First-principles data

CuPd2Rh (P4/mmm) | r2SCAN meta-GGA | nearest neighbours (Pd–Cu): 2.62 Å | nearest neighbours (Rh–Pd): 2.74 Å
Ba2InLaTe4 (P2/m) | r2SCAN+rVV10 | nearest neighbours (La–Te): 3.22 Å | nearest neighbours (In–Te): 3.35 Å | nearest neighbours (Ba–Te): 3.43 Å
CeCrK2Se4 (P2/m) | r2SCAN+rVV10 | nearest neighbours (Cr–Se): 2.67 Å | nearest neighbours (Ce–Se): 2.91 Å | nearest neighbours (K–Se): 3.17 Å
AgCl6InMn (P42nm) | r2SCAN+U | nearest neighbours (In–Cl): 2.53 Å | nearest neighbours (Mn–Cl): 2.55 Å | nearest neighbours (Ag–Cl): 2.70 Å
As4NiPd3TiZr2 (Pm) | r2SCAN meta-GGA | nearest neighbours (Ni–As): 2.36 Å | nearest neighbours (Pd–As): 2.46 Å | nearest neighbours (Ti–As): 2.64 Å | nearest neighbours (Zr–As): 2.65 Å
C13H22O2 (P21) | r2SCAN+rVV10 | nearest neighbours (H–O): 0.99 Å | nearest neighbours (C–H): 1.08 Å | nearest neighbours (C–C): 1.33 Å
C18H26N2Se2Sn (C2) | r2SCAN+rVV10 | nearest neighbours (H–C): 1.08 Å | nearest neighbours (N–C): 1.34 Å | nearest neighbours (C–C): 1.39 Å | nearest neighbours (C–Se): 1.89 Å | nearest neighbours (Sn–C): 2.23 Å
Bi2MgY (P4/nmm) | r2SCAN+rVV10 | nearest neighbours (Mg–Bi): 3.02 Å | nearest neighbours (Bi–Bi): 3.18 Å | nearest neighbours (Y–Bi): 3.28 Å
MnNiSe3Sn (P21/m) | r2SCAN+rVV10 | nearest neighbours (Ni–Se): 2.27 Å | nearest neighbours (Ni–Sn): 2.61 Å | nearest neighbours (Mn–Se): 2.63 Å
C16H10CuN12 (P-1) | r2SCAN+rVV10 | nearest neighbours (N–H): 1.03 Å | nearest neighbours (C–H): 1.08 Å | nearest neighbours (C–N): 1.17 Å | nearest neighbours (Cu–N): 1.93 Å
KLaO2 (P63/mmc) | r2SCAN meta-GGA | nearest neighbours (La–O): 2.46 Å | nearest neighbours (K–O): 2.88 Å
K4La3NpTe8 (R-3m) | r2SCAN+rVV10 | nearest neighbours (Np–Te): 3.19 Å | nearest neighbours (La–Te): 3.23 Å | nearest neighbours (K–Te): 3.51 Å
Ga8Pd4Y (I4/mmm) | r2SCAN meta-GGA | nearest neighbours (Pd–Ga): 2.60 Å | nearest neighbours (Ga–Ga): 2.63 Å | nearest neighbours (Y–Ga): 3.05 Å
C12H8ClNO5S (P-1) | r2SCAN+rVV10 | nearest neighbours (C–H): 1.08 Å | nearest neighbours (O–N): 1.22 Å | nearest neighbours (C–C): 1.38 Å | nearest neighbours (C–O): 1.39 Å | nearest neighbours (O–S): 1.43 Å | nearest neighbours (C–Cl): 1.73 Å
Ir6MnRh (P4/mmm) | r2SCAN meta-GGA | nearest neighbours (Ir–Ir): 2.70 Å | nearest neighbours (Mn–Ir): 2.70 Å | nearest neighbours (Rh–Ir): 2.71 Å
AcBa2N4Np (P2/m) | r2SCAN meta-GGA | nearest neighbours (Np–N): 2.10 Å | nearest neighbours (Ac–N): 2.64 Å | nearest neighbours (Ba–N): 2.83 Å
NpO4Rb3 (P2/c) | r2SCAN+U | nearest neighbours (Np–O): 2.05 Å | nearest neighbours (Rb–O): 2.71 Å
Rb2Re3S6 (C2/c) | r2SCAN meta-GGA | nearest neighbours (S–S): 2.14 Å | nearest neighbours (Re–S): 2.38 Å | nearest neighbours (Rb–S): 3.18 Å
La3Cu3As4 (I-43d) | r2SCAN meta-GGA | nearest neighbours (Cu–As): 2.61 Å | nearest neighbours (La–Cu): 2.89 Å
PuPtGeH (P-6m2) | r2SCAN meta-GGA | nearest neighbours (Pt–H): 1.88 Å | nearest neighbours (Pt–Ge): 2.56 Å | nearest neighbours (Pu–H): 2.56 Å
CdP2Rb2Sr (Pmc21) | r2SCAN+rVV10 | nearest neighbours (Cd–P): 2.71 Å | nearest neighbours (Sr–P): 3.06 Å | nearest neighbours (Rb–P): 3.20 Å
FeHPZr (P4/nmm) | r2SCAN meta-GGA | nearest neighbours (Zr–H): 2.14 Å | nearest neighbours (Fe–P): 2.18 Å
In3Pm2TbTe6 (C2/m) | r2SCAN+rVV10 | nearest neighbours (Tb–Te): 3.10 Å | nearest neighbours (Pm–Te): 3.15 Å | nearest neighbours (In–Te): 3.36 Å
Cs4O5Ru (C2) | r2SCAN meta-GGA | nearest neighbours (Ru–O): 1.80 Å | nearest neighbours (Cs–O): 2.83 Å